With HSE06, we obtain for monoclinic PtSrBaO₃ (space group No. 12) a theoretical direct gap E_g,dir of 2.119 eV.
With HSE12s, we obtain for the (100) facet of tetragonal Zn₈Cu (space group No. 139) (slab thickness = 8.0 Å) (remark: doubtful: it includes the strain energy of another functional's geometry) a specific surface energy of 0.8 J m-2.
With PBEsol, we obtain for the (101̄0) facet of rhombohedral CuCs₅As₂ (space group No. 166) (slab thickness = 8.8 Å) an E_vac − E_F of 1.5 eV.
Calculations on trigonal MoTaSi₂C₄ (space group No. 156) with TM yield a density of states N(E) averaged over approximately E_F ± 0.2 eV of 0.406 states/eV per atom.
Calculations on monoclinic Zn₄HgSe₂S₂Te (space group No. 6) with PBE0 (remark: doubtful: it includes the strain energy of another functional's geometry) yield a ΔH_mix relative to HgZn₄Se₄Te (R3m) and HgZn₄S₄Te (R3m) of 5.736 meV atom⁻¹.
Calculations on orthorhombic ZnCs₂Cl₃F₂ (space group No. 38) with LDA (remark: doubtful: it relaxed to a cell whose proportions differ from the given one's by over 8%) yield a ΔE_f of -2.1 eV/atom.
Calculations on La substituting for Sr in Na2SrO2 (space group P-3m1) (1 in 6) with r2SCAN (remark: doubtful) yield a total spin moment per cell of 0.302 μB and a maximum local spin moment of 0.005 μB.
With r2SCAN+D3(BJ)-ATM, we obtain for the (110) facet of tetragonal SnAg₅Mg₄ (space group No. 123) (slab thickness = 9.6 Å) an E_vac − E_F of 4.1 eV.